{"formula": "Na2MgGeO4", "sg": "#7", "xc": "r²SCAN", "largest electro-optic tensor element rij [pm/V]": 1.20, "maximum electro-optic figure of merit n³r [pm/V]": 5.03, "maximum n³r/ε with ε along the applied field [pm/V]": 0.85}
{"formula": "Ag3Mg2SbO6", "sg": "#151", "xc": "r²SCAN", "largest electro-optic tensor element rij [pm/V]": 0.00, "maximum electro-optic figure of merit n³r [pm/V]": 0.02, "maximum n³r/ε with ε along the applied field [pm/V]": 0.00}